First-principles data

NaCuH2O2 (C2) | PBEsol+D3 | mean electron effective mass 1.10 m_e
Zr2Pb3O7 (No. 139), at 3 GPa | revPBE | mean electron effective mass 0.42 m_e
ordered Mg0.5Cd0.5Se0.25Te0.75 (No. 160) | PBE | mean electron effective mass 0.11 m_e
Pb2ScNbO6 (P4/mmm) | r2SCAN (remark: doubtful) | mean electron effective mass 0.47 m_e
ScTaO4 (P-4m2) | PBE (remark: doubtful) | mean electron effective mass 0.68 m_e
SnSSe (No. 156), +0.8% biaxial strain parallel to (0001) | PBEsol+D3 | mean electron effective mass 0.29 m_e
CeTh2O6 (No. 71), +0.8% uniaxial strain parallel to [001] | r2SCAN (remark: doubtful) | mean electron effective mass 6.80 m_e
HfZnO3 (No. 161) | PBE | mean electron effective mass 0.40 m_e
In8Te2Se3S3 (Pm) | PBEsol+D3(BJ) | mean electron effective mass 0.09 m_e
Zn4SnGeSi2N8 (P1), -3% uniaxial strain along [100] | PBE | mean electron effective mass 0.23 m_e
HfSi3C4 (No. 156) | revPBE (remark: doubtful) | mean electron effective mass 0.81 m_e
Sc2BeP2S (No. 187) | r2SCAN | mean electron effective mass 0.64 m_e